C3H4N4O in P21/c, No. 14 was studied in r2SCAN+rVV10, where its electron effective mass along b equals 1.1 mₑ, its me* (4° from c*) equals 1.2 mₑ and its electron effective mass at 4° from the a axis equals 3.2 mₑ.
Cu10Al3 in P63/m was studied in r2SCAN, where its Fermi-level DOS projected onto Cu 3d orbitals (per eV per Cu atom) equals 0.11 and its Fermi-level DOS projected onto Al 3p orbitals (per eV per Al atom) equals 0.45.
calcium zinc germanide (CaZnGe2) in P21/m, No. 11 was studied in r2SCAN, where its Fermi-level DOS projected onto Ca 3d orbitals (per eV per Ca atom) equals 0.17, its Fermi-level DOS projected onto Zn 3d orbitals (per eV per Zn atom) equals 0.009, its Fermi-level DOS projected onto Ge 4s orbitals (per eV per Ge atom) equals 0.022 and its Fermi-level DOS projected onto Ge 4p orbitals (per eV per Ge atom) equals 0.24.
Within r2SCAN+SOC, rubidium lanthanum yttrium oxide (Rb3La2YO6) in C2/m, No. 12 is found to have a SOC-induced valence-band spin splitting of 0.00 meV, a spin-splitting parameter α of the valence band of 0.00 eV Å, a conduction band spin-splitting energy of 0.00 meV and a k-linear conduction-band spin-splitting coefficient of 0.00 eV Å.
Within r2SCAN, intermetallic TiNiRhAl in F-43m, No. 216 is found to have an average Bader charge of Ti of 1.47 e, an average Bader charge of Ni of -0.94 e, an average Bader charge of Rh of -2.24 e and an average Bader charge of Al of 1.71 e.
Within r2SCAN+SOC, barium gallium selenide (Ba3Ga2Se6) in C2/c, No. 15 is found to have a SOC-induced valence-band spin splitting of 0.00 meV, a spin-splitting parameter α of the valence band of 0.00 eV Å, a conduction band spin-splitting energy of 0.00 meV and a k-linear conduction-band spin-splitting coefficient of 0.00 eV Å.
Within r2SCAN, intermetallic La2Pd3Ga4Al in P-4m2, No. 115 is found to have an elastic constant C11 of 143 GPa, an elastic constant C12 of 64.6 GPa, an elastic constant C13 of 91.1 GPa, an elastic constant C33 of 136 GPa, an elastic constant C44 of 36.0 GPa and an elastic constant C66 of 15.7 GPa.
scandium hafnium zirconium silicide (ScHfZr4Si4) in P4/m, No. 83 was studied in r2SCAN, where its nearest-neighbour spacing d(Si–Si) equals 2.46 Å, its shortest Zr–Si bond length equals 2.77 Å, its shortest Hf–Si bond length equals 2.80 Å and its shortest Sc–Si bond length equals 2.81 Å.
Within r2SCAN+rVV10, RbAcSnSe3 in P21/m is found to have an electric field gradient Vzz at Rb of -2.25 ×10²¹ V/m², a Rb quadrupolar asymmetry parameter ηQ of 0.43, a magnitude of CQ(Rb) of 7.26 MHz, a highest pure quadrupole resonance frequency of rubidium of 3.74 MHz, an electric field gradient Vzz at Ac of 12.6 ×10²¹ V/m² and an Ac quadrupolar asymmetry parameter ηQ of 0.82.
Sc5TiAl4 in P4/mmm was studied in r2SCAN, where its Fermi-level DOS projected onto Sc 3d orbitals (per eV per Sc atom) equals 0.61, its Fermi-level DOS projected onto Ti 3d orbitals (per eV per Ti atom) equals 0.59 and its Fermi-level DOS projected onto Al 3p orbitals (per eV per Al atom) equals 0.16.
Within HSE06, intermetallic Ca3LaBi3 in P213, No. 198 is found to have a calculated smallest valence-to-conduction band separation at the same k-point of 1.11 eV, a calculated band gap including spin-orbit coupling of 0.51 eV and a calculated SOC-corrected minimum direct gap of 0.54 eV.
Within r2SCAN, La3Ga2Ge3 in Cmcm is found to have a shortest Ga–Ge bond length of 2.66 Å, a nearest-neighbour spacing d(Ge–Ge) of 2.66 Å, a shortest La–Ga bond length of 3.06 Å and a shortest La–Ge bond length of 3.15 Å.
Within r2SCAN+rVV10, Fr2NaPuAt6 in Fm-3m is found to have a net spin moment of 0.50 μ_B/atom.
Rb2UPuS4 in P2/m was studied in r2SCAN+rVV10, where its N(EF) equals 0.33 per eV per atom.
CsMoO3(IO3) in Pna21 was studied in HSE06, where its calculated smallest valence-to-conduction band separation at the same k-point equals 3.79 eV, its calculated band gap including spin-orbit coupling equals 3.79 eV and its calculated SOC-corrected minimum direct gap equals 3.79 eV. In experiments on it, the band gap is 3.1 eV (approximate).
Within HSE06, francium uranium iodide (FrUI6) in C2, No. 5 is found to have a calculated smallest valence-to-conduction band separation at the same k-point of 1.74 eV.
intermetallic Ba3Sr7Ca2 in Cmmm, No. 65 was studied in r2SCAN, where its N(EF) equals 0.83 per eV per atom.
Within r2SCAN, Zr6InGa in P4/mmm is found to have a calculated energy band gap of 0.00 eV.
Within r2SCAN, Y3Pt7Ga4 in C2/m is found to have a Re(ε) at 633 nm of 2.3 and an imaginary relative permittivity (2nk) at 633 nm of 18.
Within r2SCAN+rVV10 shifted to the HSE06 gap, Sb2TeS2 in R-3m is found to have a n⊥c (λ = 589 nm) of 6.63 and a refractive index along the c axis at 589 nm of 5.22.
smithite (AgAsS2) was studied in r2SCAN, where its E_f equals -0.17 eV per atom.
Within r2SCAN, intermetallic Ca5RhPd4 in P4/mmm, No. 123 is found to have an ε″ (interband, 0.5 eV) of 49, an ε″ (interband, 0.75 eV) of 48, an ε″ (interband, 1 eV) of 43, an ε″ (interband, 1.25 eV) of 28, an ε″ (interband, 1.5 eV) of 16 and an ε″ (interband, 2 eV) of 9.1.
Within r2SCAN+U, Cr3Sb(PO4)4 in Pm, No. 6 is found to have a magnitude of the Cr spin magnetic moment with spin-orbit coupling of 2.42 Bohr magnetons and a total spin moment (SOC included) of 9.00 μB per formula unit.
Within HSE06, Pb2Cu(OH)4Cl2 in P4mm, No. 99 is found to have a calculated energy band gap of 3.82 eV.